Relaxed structures from a DFT study of one CH4 molecule on free-standing graphene with a 16-atom hole (four rings, fused as in pyrene) whose 10 rim atoms are replaced by O

They can include metastable forms, forms that only their symmetry keeps from distorting, and reference structures, such as a clean host or a free molecule. Many lattices were held, and may come from another functional. Learned potentials proposed many of the starting structures, and made any amorphous part.

A sheet (103 C, 4 H and 10 O atoms), relaxed in r2SCAN+rVV10:
117
Lattice="19.6483 0 0 -9.8242 17.0159 0 0 0 14" pbc="T T F"
C 6.702 0.349 4.847
O 4.24 0.432 4.841
C 4.316 1.794 4.831
C 6.737 1.757 4.84
C 9.198 1.76 4.85
O 3.09 2.406 4.833
C 5.495 2.474 4.828
C 7.96 2.463 4.845
C 3.009 3.836 4.843
O 0.512 3.894 4.848
C 5.484 3.905 4.837
C 7.961 3.892 4.844
C 10.436 3.88 4.85
C 1.79 4.539 4.848
C 4.248 4.578 4.844
C 6.718 4.602 4.843
C 9.189 4.593 4.848
C 6.726 6.019 4.849
C 9.189 6.019 4.85
C -4.381 16.677 4.847
C 9.182 0.349 4.852
C 11.663 0.342 4.853
C 14.16 0.325 4.853
C 14.177 1.731 4.852
C 11.682 1.755 4.852
C 12.926 2.44 4.852
O 15.379 2.445 4.852
C 10.439 2.471 4.851
C 15.397 3.842 4.852
O -1.774 3.904 4.851
C 12.916 3.867 4.851
C -0.632 4.65 4.851
C 11.678 4.582 4.851
C 14.157 4.571 4.852
C 16.605 4.561 4.852
C -3.076 5.995 4.852
C -0.633 6.011 4.852
C 1.814 5.984 4.852
C 4.263 6.005 4.85
C 11.665 6.008 4.851
C 14.128 5.992 4.852
C -1.875 6.729 4.853
C 0.613 6.718 4.853
C 3.041 6.71 4.853
C 5.497 6.721 4.851
C 7.963 6.727 4.85
C 10.423 6.732 4.851
C 12.887 6.71 4.852
C 15.342 6.714 4.852
C -4.317 8.143 4.853
C -1.875 8.141 4.854
C 0.599 8.135 4.854
C 3.045 8.137 4.854
C 5.501 8.148 4.853
C 10.417 8.145 4.852
C 12.882 8.14 4.852
C 7.957 8.151 4.852
C -3.103 8.861 4.853
C -0.638 8.856 4.854
C 1.822 8.851 4.855
C 4.279 8.854 4.854
C 6.734 8.864 4.853
C 9.181 8.867 4.853
C 11.654 8.861 4.852
C 14.096 8.859 4.853
C -5.563 10.288 4.853
C -3.107 10.292 4.854
C -0.644 10.27 4.855
C 1.817 10.275 4.855
C 4.282 10.28 4.854
C 6.738 10.292 4.853
C 9.166 10.284 4.853
C 11.654 10.273 4.853
C -4.348 11.01 4.853
C -1.885 10.994 4.854
C 0.591 10.983 4.855
C 3.053 10.982 4.855
C 5.516 10.997 4.854
C 7.965 11.018 4.853
C 10.412 10.991 4.853
C 12.856 11.007 4.853
C -6.826 12.441 4.853
C -4.377 12.431 4.853
C -1.899 12.42 4.855
C 0.59 12.409 4.855
C 3.061 12.4 4.854
C 5.531 12.423 4.854
C 10.411 12.352 4.853
C 7.989 12.462 4.853
C -3.137 13.135 4.854
C -0.657 13.122 4.855
C 1.818 13.11 4.855
C 4.295 13.096 4.854
O 9.268 13.107 4.853
O 11.553 13.098 4.853
C -5.618 13.159 4.853
C 6.77 13.166 4.854
C -0.66 14.531 4.855
C 1.819 14.539 4.855
C 4.285 14.528 4.854
O -5.6 14.557 4.851
C -3.148 14.562 4.853
O 6.69 14.596 4.854
C -1.903 15.247 4.854
C 0.581 15.242 4.855
C 3.042 15.245 4.854
C 5.464 15.208 4.854
C -4.399 15.271 4.851
O 5.539 16.57 4.853
C -1.884 16.66 4.852
C 0.597 16.653 4.853
C 3.077 16.653 4.854
H 3.291 1.774 7.622
H 4.527 3.054 7.738
H 5.006 1.342 7.832
C 4.231 2.065 8.09
H 4.104 2.088 9.172

A sheet (103 C, 4 H and 10 O atoms), relaxed in r2SCAN+rVV10:
117
Lattice="19.6483 0 0 -9.8242 17.0159 0 0 0 14" pbc="T T F"
H 1.062 0.389 6.234
H 9.849 15.976 6.493
C -9.116 16.68 6.968
C 11.696 0.344 7.436
C 14.193 0.327 7.438
O 4.273 0.433 7.439
C 6.735 0.351 7.436
C 9.215 0.35 7.436
C 14.21 1.733 7.438
C 4.348 1.795 7.438
C 6.77 1.758 7.436
C 9.231 1.761 7.436
C 11.715 1.757 7.437
O 3.122 2.408 7.439
C 12.959 2.442 7.437
O 15.412 2.447 7.438
C 5.527 2.475 7.437
C 7.993 2.465 7.436
C 10.472 2.473 7.436
C 3.042 3.837 7.439
C 15.429 3.844 7.438
O -1.741 3.905 7.439
O 0.544 3.896 7.439
C 5.517 3.907 7.438
C 7.994 3.894 7.437
C 10.469 3.882 7.437
C 12.949 3.869 7.437
C 1.823 4.541 7.439
C 4.28 4.58 7.439
C 6.751 4.603 7.437
C 9.222 4.595 7.437
C 11.711 4.583 7.437
C 14.189 4.573 7.437
C 16.638 4.562 7.438
C -0.599 4.651 7.438
C -3.044 5.996 7.438
C -0.6 6.012 7.438
C 1.846 5.985 7.439
C 4.295 6.006 7.439
C 6.759 6.021 7.438
C 9.221 6.021 7.437
C 11.697 6.01 7.437
C 14.16 5.993 7.437
C -1.842 6.73 7.438
C 0.645 6.719 7.438
C 3.074 6.711 7.439
C 5.53 6.723 7.439
C 7.995 6.729 7.438
C 10.456 6.733 7.437
C 12.919 6.712 7.437
C 15.375 6.716 7.437
C -4.284 8.144 7.437
C -1.842 8.142 7.438
C 0.631 8.136 7.438
C 3.078 8.139 7.439
C 5.534 8.15 7.439
C 10.45 8.147 7.438
C 12.915 8.142 7.437
C 7.99 8.153 7.438
C -3.07 8.863 7.437
C -0.605 8.858 7.438
C 1.855 8.852 7.439
C 4.311 8.856 7.439
C 6.767 8.866 7.439
C 9.213 8.869 7.438
C 11.687 8.863 7.438
C 14.129 8.861 7.437
C -5.53 10.29 7.437
C -3.075 10.293 7.437
C -0.611 10.272 7.437
C 1.85 10.277 7.438
C 4.315 10.282 7.439
C 6.771 10.294 7.439
C 9.199 10.286 7.439
C 11.687 10.275 7.438
C -4.315 11.012 7.437
C -1.852 10.995 7.437
C 0.623 10.985 7.437
C 3.086 10.984 7.439
C 5.549 10.999 7.439
C 7.998 11.02 7.439
C 10.445 10.993 7.438
C 12.889 11.009 7.438
C -6.793 12.443 7.438
C -4.345 12.433 7.437
C -1.866 12.422 7.436
C 0.623 12.41 7.437
C 3.094 12.402 7.438
C 5.564 12.425 7.439
C 10.444 12.354 7.439
C 8.022 12.464 7.439
C -3.104 13.137 7.436
C -0.624 13.124 7.436
C 1.851 13.112 7.437
C 4.328 13.098 7.438
O 9.301 13.109 7.44
O 11.586 13.1 7.44
C -5.585 13.161 7.437
C 6.803 13.168 7.439
C -0.627 14.533 7.436
C 1.852 14.541 7.437
C 4.318 14.53 7.438
O -5.568 14.559 7.438
C -3.114 14.563 7.436
O 6.723 14.598 7.438
C -1.87 15.248 7.436
C 0.614 15.244 7.436
C 3.075 15.247 7.437
C 5.497 15.21 7.438
C -4.365 15.273 7.437
H -8.264 16.138 7.379
O 5.573 16.572 7.438
C -4.347 16.678 7.437
C -1.851 16.661 7.436
C 0.63 16.655 7.436
C 3.11 16.655 7.437
H 0.186 0.192 7.766
